Calculated properties

ordered Mg₀.₂₅Zn₀.₇₅S [P3m1] was studied in PET-OMat-S (machine-learned potential) (remark: without LO-TO splitting), where its ω_max(Γ) equals 377 cm⁻¹. Within SCAN+rVV10, GeSb [Fm-3m] is found to have a mean atomic volume of 23.6 Å³/atom. CaMnBr₅Cl [P1] was studied in LDA, where its net spin moment equals 0.38 μB per atom. Within LDA, SrCaMgPBi [Cmc2₁] is found to have a harmonic mean of the directional hole effective masses of 0.306 m_e. ScZr₃ [P4/mmm] was studied in PBEsol, where its mean atomic volume equals 22.5 Å³/atom. Within HSE06, NiCu₂ [I4/mmm] is found to have a mean atomic volume of 11.4 Å³/atom. Within LDA, Pd₃In [Pm3̄m] (-1.6% [110] uniaxial strain) is found to have a density of electronic states g(E) within roughly 0.2 eV on either side of the Fermi level of 0.843 states/eV per atom and an average band velocity magnitude at EF of 3.450 10⁵ m/s. Within BEEF-vdW, La₃Zn₂Ge [Cmmm] is found to have a mean atomic volume of 27.0 Å³/atom. ordered Ba₀.₅Sr₀.₅Ga [P4/mmm] was studied in PBEsol, where its formation energy per atom equals -0.34 eV/atom. ordered Ge₀.₁₂₅Si₀.₈₇₅ [P4̄m2] (-1.5% [001] uniaxial strain) was studied in r²SCAN, where its calculated band-gap energy equals 0.52 eV. CsMg₄PAs₂ [P4/mmm] (under 3 GPa pressure) was studied in r²SCAN+D3(BJ) (remark: without LO-TO splitting), where its ω_max(Γ) equals 345 cm⁻¹. Nb₃MoW₂Ru₃Ni₃ [P1̄] was studied in HSE06, where its calculated band-gap energy equals 0.00 eV.